crystal & case & theory & remark & adsorption energy for molecular (undissociated) adsorption, negative if favourable [eV] \\
\hline
amorphous SiO2 with 4.1 OH per nm², carrying the product of O-H* + Ru(PhEt)(Et-chd) → O-Ru(PhEt)(Et-chd·H)* & H2 adsorbed, 1.45 nm² cell & ωB97M-V//r²SCAN+rVV10 & not checked against measurements; one patch of a glass that a learned potential made; the precursor's own reaction is doubtful; the slab has a lower form & -0.09 \\